{"formula": "monoclinic Pd4TiHf2As4", "sg": "Pm", "xc": "DFT-r2SCAN", "number of electrons in occupied 4s states per As atom": 1.5, "occupied As 4s band center relative to the Fermi level [eV]": -12.10, "number of electrons in occupied 4p states per As atom": 3.7, "occupied As 4p band center relative to the Fermi level [eV]": -4.20}
{"formula": "orthorhombic GaRuLa", "sg": "Pnma", "xc": "DFT-r2SCAN", "number of electrons in occupied 5d states per La atom": 2.2, "occupied La 5d band center relative to the Fermi level [eV]": -2.37, "number of electrons in occupied 4f states per La atom": 0.2, "occupied La 4f band center relative to the Fermi level [eV]": -1.40, "number of electrons in occupied 4d states per Ru atom": 7.5, "occupied Ru 4d band center relative to the Fermi level [eV]": -1.73}
{"formula": "tetragonal Cu2VHfGe4", "sg": "P4mm", "xc": "DFT-r2SCAN", "number of electrons in occupied 5d states per Hf atom": 3.3, "occupied Hf 5d band center relative to the Fermi level [eV]": -2.80, "number of electrons in occupied 3d states per V atom": 4.1, "occupied V 3d band center relative to the Fermi level [eV]": -1.82, "number of electrons in occupied 3d states per Cu atom": 9.7, "occupied Cu 3d band center relative to the Fermi level [eV]": -3.62}
{"formula": "Y4SnBiSe2", "sg": "P2/m", "xc": "r2SCAN+rVV10", "number of electrons in occupied 4d states per Y atom": 2.0, "occupied Y 4d band center relative to the Fermi level [eV]": -3.07, "number of electrons in occupied 5s states per Sn atom": 1.3, "occupied Sn 5s band center relative to the Fermi level [eV]": -7.51, "number of electrons in occupied 5p states per Sn atom": 3.2, "occupied Sn 5p band center relative to the Fermi level [eV]": -1.84}
{"formula": "KScP2O7", "sg": "P21/c", "xc": "DFT-r2SCAN", "number of electrons in occupied 3p states per K atom": 6.0, "normalized first moment of the occupied K 3p projected density of states about the VBM [eV]": -11.20, "number of electrons in occupied 3d states per Sc atom": 1.1, "normalized first moment of the occupied Sc 3d projected density of states about the VBM [eV]": -3.35, "number of electrons in occupied 3p states per P atom": 1.1, "normalized first moment of the occupied P 3p projected density of states about the VBM [eV]": -5.04}
{"formula": "trigonal Cu2GeSe3 (copper germanium selenide)", "sg": "P31m", "xc": "DFT-r2SCAN", "number of electrons in occupied 3d states per Cu atom": 9.7, "occupied Cu 3d band center relative to the Fermi level [eV]": -2.50, "number of electrons in occupied 4s states per Ge atom": 1.5, "occupied Ge 4s band center relative to the Fermi level [eV]": -9.69, "number of electrons in occupied 4p states per Ge atom": 2.2, "number of electrons in occupied 4p states per Se atom": 4.6}
{"formula": "NiU2O6", "sg": "P321", "xc": "r2SCAN+U", "number of electrons in occupied 3d states per Ni atom": 8.2, "normalized first moment of the occupied Ni 3d projected density of states about the VBM [eV]": -3.17, "number of electrons in occupied 6d states per U atom": 1.5, "normalized first moment of the occupied U 6d projected density of states about the VBM [eV]": -4.11, "number of electrons in occupied 5f states per U atom": 2.5, "normalized first moment of the occupied U 5f projected density of states about the VBM [eV]": -1.55}
{"formula": "monoclinic NiAgP4O12", "sg": "C2/c", "xc": "r2SCAN+U", "number of electrons in occupied 2p states per O atom": 5.0, "normalized first moment of the occupied O 2p projected density of states about the VBM [eV]": -3.49}
{"formula": "EuSnP", "sg": "P4/nmm", "xc": "r2SCAN+rVV10", "number of electrons in occupied 3p states per P atom": 3.8, "occupied P 3p band center relative to the Fermi level [eV]": -2.55}
{"formula": "tetragonal Ga2CuCoLa", "sg": "P4/nmm", "xc": "DFT-r2SCAN", "number of electrons in occupied 3d states per Cu atom": 9.7, "occupied Cu 3d band center relative to the Fermi level [eV]": -3.12, "number of electrons in occupied 4s states per Ga atom": 1.2, "occupied Ga 4s band center relative to the Fermi level [eV]": -6.47, "number of electrons in occupied 4p states per Ga atom": 2.4, "occupied Ga 4p band center relative to the Fermi level [eV]": -2.56}
{"formula": "tetragonal Rh4La2P3", "sg": "I-4m2", "xc": "DFT-r2SCAN", "number of electrons in occupied 5d states per La atom": 2.2, "occupied La 5d band center relative to the Fermi level [eV]": -2.91, "number of electrons in occupied 4f states per La atom": 0.2, "occupied La 4f band center relative to the Fermi level [eV]": -2.08, "number of electrons in occupied 4d states per Rh atom": 8.3, "occupied Rh 4d band center relative to the Fermi level [eV]": -2.66}
{"formula": "hexagonal HoHSe", "sg": "P-6m2", "xc": "DFT-r2SCAN", "number of electrons in occupied 5d states per Ho atom": 2.0, "number of electrons in occupied 1s states per H atom": 1.2, "normalized first moment of the occupied H 1s projected density of states about the VBM [eV]": -3.42, "number of electrons in occupied 4p states per Se atom": 4.6, "normalized first moment of the occupied Se 4p projected density of states about the VBM [eV]": -2.63}
{"formula": "orthorhombic CoMnB", "sg": "Fmmm", "xc": "DFT-r2SCAN", "number of electrons in occupied 3d states per Mn atom": 5.8, "occupied Mn 3d band center relative to the Fermi level [eV]": -2.96, "number of electrons in occupied 3d states per Co atom": 7.7, "occupied Co 3d band center relative to the Fermi level [eV]": -2.80, "number of electrons in occupied 2p states per B atom": 2.8, "occupied B 2p band center relative to the Fermi level [eV]": -5.00}
{"formula": "tetragonal W3Ti", "sg": "P4/mmm", "xc": "DFT-r2SCAN", "number of electrons in occupied 3d states per Ti atom": 2.9, "occupied Ti 3d band center relative to the Fermi level [eV]": -1.53, "number of electrons in occupied 5d states per W atom": 5.0, "occupied W 5d band center relative to the Fermi level [eV]": -2.31}
{"formula": "K4Ti3S14", "sg": "C2/c", "xc": "DFT-r2SCAN", "number of electrons in occupied 3p states per K atom": 6.0, "normalized first moment of the occupied K 3p projected density of states about the VBM [eV]": -13.42, "number of electrons in occupied 3d states per Ti atom": 2.7, "normalized first moment of the occupied Ti 3d projected density of states about the VBM [eV]": -2.37, "number of electrons in occupied 3p states per S atom": 4.5, "normalized first moment of the occupied S 3p projected density of states about the VBM [eV]": -2.81}
{"formula": "monoclinic Sn4In2Mg3", "sg": "C2/m", "xc": "DFT-r2SCAN", "number of electrons in occupied 5s states per In atom": 1.5, "occupied In 5s band center relative to the Fermi level [eV]": -4.84, "number of electrons in occupied 5p states per In atom": 2.1, "occupied In 5p band center relative to the Fermi level [eV]": -3.82, "number of electrons in occupied 5s states per Sn atom": 1.7, "occupied Sn 5s band center relative to the Fermi level [eV]": -6.85}
{"formula": "cubic InRuCoHf", "sg": "F-43m", "xc": "DFT-r2SCAN", "number of electrons in occupied 5d states per Hf atom": 3.0, "occupied Hf 5d band center relative to the Fermi level [eV]": -2.90, "number of electrons in occupied 3d states per Co atom": 7.9, "occupied Co 3d band center relative to the Fermi level [eV]": -2.17, "number of electrons in occupied 4d states per Ru atom": 7.5, "occupied Ru 4d band center relative to the Fermi level [eV]": -2.50}
{"formula": "orthorhombic MgNiMoO9P2", "sg": "Pnma", "xc": "r2SCAN+U", "number of electrons in occupied 3d states per Ni atom": 8.2, "normalized first moment of the occupied Ni 3d projected density of states about the VBM [eV]": -3.44, "number of electrons in occupied 4d states per Mo atom": 3.7, "normalized first moment of the occupied Mo 4d projected density of states about the VBM [eV]": -4.13, "number of electrons in occupied 3p states per P atom": 1.0, "normalized first moment of the occupied P 3p projected density of states about the VBM [eV]": -7.04}
{"formula": "monoclinic C10H18Cl2O2", "sg": "P2_1", "xc": "r2SCAN+rVV10", "number of electrons in occupied 2p states per C atom": 2.9, "normalized first moment of the occupied C 2p projected density of states about the VBM [eV]": -4.09, "number of electrons in occupied 1s states per H atom": 0.7, "normalized first moment of the occupied H 1s projected density of states about the VBM [eV]": -4.61, "number of electrons in occupied 2p states per O atom": 4.8, "normalized first moment of the occupied O 2p projected density of states about the VBM [eV]": -3.24}
{"formula": "Cr2Ni9Ge", "sg": "P4/mmm", "xc": "DFT-r2SCAN", "number of electrons in occupied 3d states per Cr atom": 5.1, "occupied Cr 3d band center relative to the Fermi level [eV]": -2.32, "number of electrons in occupied 3d states per Ni atom": 8.8, "occupied Ni 3d band center relative to the Fermi level [eV]": -2.08, "number of electrons in occupied 4s states per Ge atom": 1.5, "occupied Ge 4s band center relative to the Fermi level [eV]": -9.92}
{"formula": "BaAu2Sn4", "sg": "P42/mnm", "xc": "DFT-r2SCAN", "number of electrons in occupied 5p states per Sn atom": 2.7, "occupied Sn 5p band center relative to the Fermi level [eV]": -3.24}
{"formula": "orthorhombic SnCdCu2Se2S2", "sg": "Fmm2", "xc": "DFT-r2SCAN", "number of electrons in occupied 5p states per Sn atom": 2.0, "number of electrons in occupied 4p states per Se atom": 4.8, "normalized first moment of the occupied Se 4p projected density of states about the VBM [eV]": -3.52, "number of electrons in occupied 3p states per S atom": 4.9, "normalized first moment of the occupied S 3p projected density of states about the VBM [eV]": -4.04}
{"formula": "CaAu8In2", "sg": "C2/m", "xc": "DFT-r2SCAN", "number of electrons in occupied 5d states per Au atom": 9.7, "occupied Au 5d band center relative to the Fermi level [eV]": -4.69, "number of electrons in occupied 5s states per In atom": 1.3, "occupied In 5s band center relative to the Fermi level [eV]": -6.08, "number of electrons in occupied 5p states per In atom": 2.4, "occupied In 5p band center relative to the Fermi level [eV]": -4.28}
{"formula": "triclinic V6Cu2O15", "sg": "P-1", "xc": "r2SCAN+U", "number of electrons in occupied 3d states per Cu atom": 9.5, "occupied Cu 3d band center relative to the Fermi level [eV]": -1.42, "number of electrons in occupied 3d states per V atom": 2.9, "occupied V 3d band center relative to the Fermi level [eV]": -4.87, "number of electrons in occupied 2p states per O atom": 4.8, "occupied O 2p band center relative to the Fermi level [eV]": -4.79}